## Ca2GaN (Cmcm)
r2SCAN meta-GGA results
⟨q_Bader⟩(Ca): 1.37 e
⟨q_Bader⟩(Ga): -0.75 e
⟨q_Bader⟩(N): -2.00 e

## NaCeSiS4 (P21/m)
r2SCAN meta-GGA results
⟨q_Bader⟩(Na): 0.90 e
⟨q_Bader⟩(Ce): 1.92 e
⟨q_Bader⟩(Si): 2.71 e
⟨q_Bader⟩(S): -1.38 e

## SbClF10 (Pbcm)
r2SCAN+rVV10 results
⟨q_Bader⟩(Sb): 3.40 e
⟨q_Bader⟩(Cl): 2.28 e
⟨q_Bader⟩(F): -0.57 e

## C20H25NO5 (P1)
r2SCAN+rVV10 results
⟨q_Bader⟩(C): 0.29 e
⟨q_Bader⟩(H): 0.03 e
⟨q_Bader⟩(O): -1.11 e
⟨q_Bader⟩(N): -1.08 e

## La2YScS6 (P21/c)
r2SCAN meta-GGA results
⟨q_Bader⟩(La): 1.97 e
⟨q_Bader⟩(Y): 2.01 e
⟨q_Bader⟩(Sc): 1.89 e
⟨q_Bader⟩(S): -1.31 e

## AuZn6Ga2 (Immm)
r2SCAN meta-GGA results
⟨q_Bader⟩(Au): -0.97 e
⟨q_Bader⟩(Zn): 0.26 e
⟨q_Bader⟩(Ga): -0.31 e

## Tb7RuI12 (R-3)
r2SCAN+rVV10 results
⟨q_Bader⟩(Tb): 1.60 e
⟨q_Bader⟩(Ru): -2.82 e
⟨q_Bader⟩(I): -0.70 e

## InSb2Se4Br (C2/m)
r2SCAN+rVV10 results
⟨q_Bader⟩(In): 1.29 e
⟨q_Bader⟩(Sb): 1.03 e
⟨q_Bader⟩(Se): -0.68 e
⟨q_Bader⟩(Br): -0.61 e